First-principles data

## the gas-phase dissociative ionization e⁻ + TaCl3(NH2) → TaCl2(NH2) + Cl⁺ + 2 e⁻
PBE0-D3(BJ)//ωB97X-D3(BJ) results
remark: not checked against measurements; a ground state's spin is unsure
0 K thermochemical limit for the reaction: 17.48 eV

## amorphous In-Zn oxide (In:Zn = 1:3), Zn atom (neighbours O at 1.91, 1.97, 2.04 and 2.41 Å; H at 1.81 Å; nearest metal Zn at 2.83 Å; 1.81 Å from the defect) at an O vacancy holding two H (charge +1; as two H on metals; the missing O was bonded to 1 In and 3 Zn; nearest metals In at 1.9 Å, Zn at 2.1 Å, Zn at 2.2 Å, Zn at 2.4 Å and In at 3.3 Å)
r²SCAN results
remark: a learned potential made the glass; the structure isn't a minimum in HSE06; the isotropic part lacks core polarization; this form is never the stable one in HSE06
isotropic ⁶⁷Zn hyperfine coupling constant: -53.9 MHz
⁶⁷Zn hyperfine tensor eigenvalue closest to zero: -42.8 MHz
intermediate-magnitude ⁶⁷Zn A-tensor principal component: -51.7 MHz
principal ⁶⁷Zn hyperfine coupling constant of largest magnitude: -67.3 MHz

## the aqueous equilibrium [NbO(OH)3(H2O)2] + H3PO4 ⇌ [NbO(H2PO4)(OH)2(H2O)2] + H2O, ligand, in any protonation state: phosphate
DLPNO-CCSD(T)/CBS//B3LYP-D4 plus ωB97M-V/SMD solvation with no outer waters results
remark: not checked against measurements, and ωB97M-V/SMD's mean absolute error on binding constants is 8.1 log units
decadic logarithm of Keq at 25 °C: 7.2

## Al(C2H5)3 adsorbed on (110)-oriented, Al/Ni-terminated NiAl after predeposition of 12.8 Al atoms per nm², surface cell area 0.94 nm²
r2SCAN+rVV10//rev-vdW-DF2 results
remark: the same calculation in rev-vdW-DF2 missed its lab check on clean surfaces; an adsorbed state may be short-lived
adsorption energy, with more negative values meaning stronger binding: -1.39 eV
adsorption energy relative to that on the clean surface (positive = destabilized): -0.02 eV

## amorphous InGaZnO4 with 6.9 OH per nm², tricarbonyl(trimethylenemethane)ruthenium adsorbed, 1.16 nm² cell
transition-state theory on optB88-vdW//r2SCAN+rVV10 results
remark: not checked against measurements; one patch of a glass that a learned potential made; the slab has a lower form
Arrhenius E_des for intact molecular desorption at 250 °C: 0.84 eV
log10 k_des (k_des in s⁻¹) for desorption of the intact molecule at 150 °C: 7.1
log10 k_des (k_des in s⁻¹) for desorption of the intact molecule at 250 °C: 9.0
log10 k_des (k_des in s⁻¹) for desorption of the intact molecule at 350 °C: 10.3
log10 k_des (k_des in s⁻¹) for desorption of the intact molecule at 450 °C: 11.2

## Hf2Si (No. 140), Hf-rich by 0.2 at.%
RPBE + transition-state theory with r2SCAN vibrations results
remark: the same calculation in r2SCAN missed its lab check on diffusion in compounds; a lower path may exist
local Arrhenius slope −kB ∂ln D/∂(1/T) at 300 °C for net-transport, non-tracer D of Si along c: 1.86 eV
log₁₀ of the c-axis Si diffusivity for net mass transport (not the tracer diffusivity) in cm²/s at 100 °C: -27.7
log₁₀ of the c-axis Si diffusivity for net mass transport (not the tracer diffusivity) in cm²/s at 300 °C: -18.9
log₁₀ of the c-axis Si diffusivity for net mass transport (not the tracer diffusivity) in cm²/s at 400 °C: -16.5

## a-Al2O3 with an OH site density of 7.2 sites/nm², MoOCl4 adsorbed on a full inhibitor layer of ethanol (bound by EtOH + OH* → C2H5O* + H2O; 5.4 per nm²), less one molecule per cell,, 1.11 nm² supercell
transition-state theory on r2SCAN+rVV10 results
remark: not checked against measurements; one patch of a glass that a learned potential made; the slab has a lower form; with estimated vibrations
Arrhenius E_des for intact molecular desorption at 400 °C: 0.82 eV
lg(A/s⁻¹) for desorption of the undissociated molecule, T = 400 °C: 17.5
log10 k_des (k_des in s⁻¹) for desorption of the intact molecule at 250 °C: 9.5
log10 k_des (k_des in s⁻¹) for desorption of the intact molecule at 400 °C: 11.3
log10 k_des (k_des in s⁻¹) for desorption of the intact molecule at 550 °C: 12.4

## 4H-SiC (No. 186), (C_i + P_Si) complex, 4H polytype, charge -1, C1 but nearly Cs symmetry, atom: the defect's P, with 4 C as neighbours
r²SCAN results
on-site IFC along the stiffest principal axis (rest of the lattice fixed): 50.2 eV/Å²
second-largest eigenvalue of the single-atom Hessian (all other atoms frozen): 28.6 eV/Å²
on-site force constant along the softest direction (all other atoms fixed): 27.4 eV/Å²

## a-InGaZnO (In:Ga:Zn = 3:1:1), H atom (neighbours Zn at 1.82 Å (which has 3 O), Zn at 1.98 Å (4 O); nearest O at 2.49 and 2.70 Å) with the most spin in its sphere at an O vacancy holding two H (charge +1; as two H on metals; the missing O was bonded to 1 In and 3 Zn; nearest metals Zn at 2.0 Å, Zn at 2.1 Å, In at 2.2 Å, Zn at 2.8 Å and Zn at 3.3 Å)
LAK on r2SCAN geometries results
remark: a learned potential made the glass; the structure isn't a minimum in HSE06; this form is never the stable one in HSE06
s-like net spin within the atom's PAW radius: 0.146 electrons

## bare TiN(100), ordered monolayer of the phosphonic acid C2H7O3P (R-PO(OH)2 → RPO3H* + ½ H2, R = ethyl), 4.48 molecules per nm², 2 per cell
BEEF-vdW on rev-vdW-DF2 geometries results
remark: not checked against measurements
energy change per molecule on reaction of the gas with the uncoated surface (negative if energy is released): -2.74 eV
Φ_bare: 3.14 eV

## first intermediate in the aqueous cleavage of the Si-O bond of Si(OH)3-OAs(OH)2 (a cluster model of arsenic-doped oxide) by HF2⁻, 3 further explicit waters, etchant at 1 mol/L, associative path; at this point: adduct
B3LYP-D4/C-PCM results
r(Si–O_leaving): 1.678 Å
length of the new Si-F bond: 1.771 Å
angle of the new bond relative to the bond to the leaving group: 87 degrees

## non-crystalline SiBCN with 8 atom % H (represented by Si28B24N54C8H10), reaction Si-N + HF → Si-F + H-N of one molecule with one Si-N bond, attack on Si bonded to 3 N and 1 C, at one 1.86 Å bond chosen for a low-energy TS, the leaving N linking 3 Si with angles of 107° and 119° to that bond
PBE0-D3(BJ) on r2SCAN+rVV10 geometries results
remark: not checked against measurements; the glass is a bond-switching model; this glass's gap and easiest reactions may be those of defects
initial-state energy (molecule next to the bond) referenced to the free gas and the bare glass: -0.82 eV